* o-HfO$_{2}$ (space group Pca2$_{1}$), zirconium-titanium pair (Zr$_{Hf}$–Ti$_{Hf}$), q = -1, S = 1/2, approximately C1 symmetry: PBEsol on HSE06 geometries (remark: the electron may be partly the host's own) summed spin population Σρ(Hf) 0.04 electrons, summed spin population Σρ(O) 0.10 electrons, summed spin population Σρ(Ti) 0.84 electrons, summed spin population Σρ(Zr) 0.02 electrons